Computed values

Sc3SiC (Pm-3m) / r2SCAN meta-GGA / unscreened Drude plasma frequency ħω_p 3.15 eV / lowest-energy plasmon 0.67 eV / interband transition threshold 0.85 eV / above-plasmon transparency window width 0.18 eV / total solar absorptance of an opaque surface 55 % / luminous transmittance of a 10 nm thick film 29 %
Ag4Zn3Al2 (P-1) / r2SCAN meta-GGA / unscreened Drude plasma frequency ħω_p 7.00 eV / smallest principal Drude plasma energy ħω_p 6.42 eV / lowest-energy plasmon 11.43 eV / plasmonic figure of merit −ε′/ε″ at 633 nm 0.41 / total solar absorptance of an opaque surface 28 % / luminous transmittance of a 10 nm thick film 15 %
intermetallic PdAuBi₆ (R-3, #148) / r2SCAN+rVV10 / unscreened Drude plasma frequency ħω_p 5.39 eV / smallest principal Drude plasma energy ħω_p 5.28 eV / lowest-energy plasmon 13.98 eV / plasmonic figure of merit −ε′/ε″ at 633 nm 0.79 / total solar absorptance of an opaque surface 22 % / luminous transmittance of a 10 nm thick film 16 %
cerium iridium silicide CeIrSi₃ (I4mm, #107) / r2SCAN meta-GGA / unscreened Drude plasma frequency ħω_p 2.39 eV / smallest principal Drude plasma energy ħω_p 2.04 eV / lowest-energy plasmon 16.85 eV / total solar absorptance of an opaque surface 46 % / luminous transmittance of a 10 nm thick film 21 % / width of the hyperbolic region 0.00 eV
intermetallic La₃Zn₂Ga (Cmmm, #65) / r2SCAN meta-GGA / unscreened Drude plasma frequency ħω_p 3.59 eV / smallest principal Drude plasma energy ħω_p 3.16 eV / lowest-energy plasmon 12.05 eV / plasmonic figure of merit −ε′/ε″ at 633 nm 0.22 / total solar absorptance of an opaque surface 38 % / luminous transmittance of a 10 nm thick film 21 %
intermetallic MgRhPtGa (F-43m, #216) / r2SCAN meta-GGA / unscreened Drude plasma frequency ħω_p 5.35 eV / lowest-energy plasmon 18.35 eV / plasmonic figure of merit −ε′/ε″ at 633 nm 0.15 / total solar absorptance of an opaque surface 43 % / luminous transmittance of a 10 nm thick film 34 % / average interband contribution to Im(ε) in the 800–2500 nm range 24
gold tin telluride AuSn₅Te₄ (I4/mmm, #139) / r2SCAN+rVV10 / unscreened Drude plasma frequency ħω_p 4.22 eV / smallest principal Drude plasma energy ħω_p 4.13 eV / lowest-energy plasmon 14.75 eV / plasmonic figure of merit −ε′/ε″ at 633 nm 0.59 / total solar absorptance of an opaque surface 31 % / luminous transmittance of a 10 nm thick film 15 %
Sc₈C₃N (R-3m, #166) / r2SCAN meta-GGA / unscreened Drude plasma frequency ħω_p 2.29 eV / smallest principal Drude plasma energy ħω_p 1.12 eV / lowest-energy plasmon 12.63 eV / total solar absorptance of an opaque surface 59 % / luminous transmittance of a 10 nm thick film 51 % / width of the hyperbolic region 0.00 eV
intermetallic PdAu₃Ga₃ (C2/m, #12) / r2SCAN meta-GGA / unscreened Drude plasma frequency ħω_p 4.20 eV / smallest principal Drude plasma energy ħω_p 3.94 eV / lowest-energy plasmon 12.07 eV / plasmonic figure of merit −ε′/ε″ at 633 nm 0.45 / total solar absorptance of an opaque surface 34 % / luminous transmittance of a 10 nm thick film 20 %
intermetallic Ba₂LaRh₉ (R-3m, #166) / r2SCAN meta-GGA / unscreened Drude plasma frequency ħω_p 3.28 eV / smallest principal Drude plasma energy ħω_p 2.31 eV / lowest-energy plasmon 10.50 eV / plasmonic figure of merit −ε′/ε″ at 633 nm 0.27 / total solar absorptance of an opaque surface 35 % / luminous transmittance of a 10 nm thick film 20 %
intermetallic Ta₃W₁₃ (Amm2, #38) / r2SCAN meta-GGA / unscreened Drude plasma frequency ħω_p 6.16 eV / smallest principal Drude plasma energy ħω_p 6.09 eV / plasmonic figure of merit −ε′/ε″ at 633 nm 0.04 / total solar absorptance of an opaque surface 38 % / luminous transmittance of a 10 nm thick film 19 % / width of the hyperbolic region 0.00 eV
intermetallic Mg₃RhAg₂ (P-3m1, #164) / r2SCAN meta-GGA / unscreened Drude plasma frequency ħω_p 5.90 eV / smallest principal Drude plasma energy ħω_p 5.35 eV / lowest-energy plasmon 10.16 eV / plasmonic figure of merit −ε′/ε″ at 633 nm 1.0 / total solar absorptance of an opaque surface 25 % / luminous transmittance of a 10 nm thick film 34 %
intermetallic LaCo₂Al₉ (P6/mmm, #191) / r2SCAN meta-GGA / unscreened Drude plasma frequency ħω_p 2.12 eV / lowest-energy plasmon 15.07 eV / plasmonic figure of merit −ε′/ε″ at 633 nm 0.07 / total solar absorptance of an opaque surface 41 % / luminous transmittance of a 10 nm thick film 19 % / width of the hyperbolic region 0.00 eV
intermetallic Mg₁₆ZnAl₁₂ (I-43m, #217) / r2SCAN meta-GGA / unscreened Drude plasma frequency ħω_p 4.58 eV / lowest-energy plasmon 12.96 eV / plasmonic figure of merit −ε′/ε″ at 633 nm 1.5 / total solar absorptance of an opaque surface 17 % / luminous transmittance of a 10 nm thick film 12 % / average interband contribution to Im(ε) in the 800–2500 nm range 96
intermetallic Ni₃Pd₅ (P4/mmm, #123) / r2SCAN meta-GGA / unscreened Drude plasma frequency ħω_p 6.39 eV / smallest principal Drude plasma energy ħω_p 5.76 eV / lowest-energy plasmon 7.99 eV / plasmonic figure of merit −ε′/ε″ at 633 nm 0.85 / total solar absorptance of an opaque surface 26 % / luminous transmittance of a 10 nm thick film 24 %
intermetallic ScHf₃Rh₄ (Pmmm, #47) / r2SCAN meta-GGA / unscreened Drude plasma frequency ħω_p 5.68 eV / smallest principal Drude plasma energy ħω_p 4.49 eV / lowest-energy plasmon 12.16 eV / plasmonic figure of merit −ε′/ε″ at 633 nm 0.43 / total solar absorptance of an opaque surface 41 % / luminous transmittance of a 10 nm thick film 47 %